Simulation summary

r2SCAN+rVV10 predicts that interstitial Co in Al2SbAs (P-4m2) (an ordered alloy) (remark: a lower state may be missing) has an unpaired-electron count n_unp at a net charge of +1 of 2 and a Co local moment for q = +1 (PAW sphere) of 1.82 Bohr magnetons.
DFT-r2SCAN gives Nb_La in cubic La₂O₃ (Ia3̄) (on the 24d site with 6 O neighbours at a mean 2.45 Å) (remark: the spin is unsure) an unpaired-electron count n_unp at a net charge of +2 of 0.0, an unpaired-electron count n_unp at a net charge of +1 of 1, an unpaired-electron count n_unp at a net charge of 0 of 0.0, an unpaired-electron count n_unp at a net charge of -1 of 1, an unpaired-electron count n_unp at a net charge of -2 of 2 and a Nb local moment for q = +1 (PAW sphere) of 0.70 Bohr magnetons.
DFT-r2SCAN gives Hf_Si in zircon-type ZrSiO₄ an unpaired-electron count n_unp at a net charge of +3 of 1, an unpaired-electron count n_unp at a net charge of +2 of 0.0 and an unpaired-electron count n_unp at a net charge of 0 of 0.0.
DFT-r2SCAN gives Mn_Ba in tetragonal TiBaO₃ (P4mm) (remark: the perfect host is probably unstable at 0 K) an unpaired-electron count n_unp at a net charge of +2 of 3, an unpaired-electron count n_unp at a net charge of +1 of 4, a Mn local moment for q = +2 (PAW sphere) of 3.20 Bohr magnetons and a Mn local moment for q = +1 (PAW sphere) of 3.64 Bohr magnetons.